DFT results

ruthenium monosilicide (Pm-3m), fully relaxed (112)[-1-11] shear deformation / r²SCAN (remark: past the first instability in r2SCAN) / interatomic distance of the Ru-Ru neighbours stretched most by the load at 17.5% strain in shear: 3.165 Å / interatomic distance of the Ru-Ru neighbours stretched most by the load at 21% strain in shear: 3.229 Å / interatomic distance of the Ru-Ru neighbours stretched most by the load at 24.5% strain in shear: 3.294 Å / interatomic distance of the Ru-Ru neighbours stretched most by the load at 28% strain in shear: 3.361 Å